Computed values

## Zn₃HgMgS₅ [R3m, no. 160]
DFT (PBEsol) results
mean electron mass: 0.15 m_e

## Re₂C (101̄0) [P6₃/mmc, no. 194], 5.0 Å film
DFT (PBE) results
mean distance to the nearest neighbour: 2.051 Å
distance between the film's outermost nuclei: 4.152 Å
shortest distance between two atoms: 2.049 Å

## TiMoN2 [P-6m2], (11-20) surface, 8.7 Å film
DFT (PBEsol) results
work function: 4.1 eV

## AlGa₂AsSb₂ (112̄0) [P3m1, no. 156], 8.5 Å film
SCAN results
electron affinity: 4.0 eV